Calculated properties

Task: estimate the rev-vdW-DF2 result for the splitting of adsorbed O$_2$ into 2 adsorbed oxygen atoms on the ruthenium (0001) surface carrying 5.9 CO species per square nanometer (slab area 1.02 × 10⁻¹⁴ cm² per cell) (remark: this method missed its lab check on clean surfaces' barriers; any barrier to entering the layer is left out; no saddle, as the path falls straight to the products).
Answer: energy of the proposed path's top relative to the gas-phase reactant -2.18 eV

Task: estimate the rev-vdW-DF2 result for the reaction CoCp(CO)2* → Co(CO)2* + (Cp)* on Co/Si-terminated CoSi(100) precovered with 2.6 N(CH3)2 per nm² (slab area 1.56 × 10⁻¹⁴ cm² per cell) (remark: this method missed its lab check on clean surfaces' barriers; no saddle, and the path may rise further).
Answer: energy of the proposed path's top relative to the gas-phase reactant -1.78 eV

Task: estimate the r2SCAN+rVV10//rev-vdW-DF2 result for the reaction RuO4* → RuO3* + O* on Ru/Si-terminated CsCl-type RuSi(110) precovered with 7.2 CH3 per nm² (0.97 nm² cell) (remark: the same calculation in rev-vdW-DF2 missed its lab check on clean surfaces' barriers; the surface itself rearranges; no saddle, and the path may rise further).
Answer: energy of the proposed path's top relative to the gas-phase reactant -4.85 eV

Task: estimate the rev-vdW-DF2 result for O$_3$* → O$_2$* + O* on Cp-precovered Rh(211) (1.7 Cp/nm²) (slab area 1.78 × 10⁻¹⁴ cm² per cell) (remark: this method missed its lab check on clean surfaces' barriers; the search may have missed a lower arrangement of the layer; no saddle was found on the path).
Answer: energy of the proposed path's top relative to the gas-phase reactant -3.25 eV

Q: What does RPBE//rev-vdW-DF2 give for the reaction MoH2(EtCp)2* → MoH2(EtCp)* + (EtCp)* on Mo(110) precovered with 9.1 CO per nm² (1.75 nm² cell) (remark: the barrier may be far too high, as the path may not begin at the reactant's lowest pose; the barrier may be far too high, as the top wasn't joined to the reactant; no saddle, as the path falls straight to the products)?
A: The energy of the proposed path's top relative to the gas-phase reactant is 2.25 eV.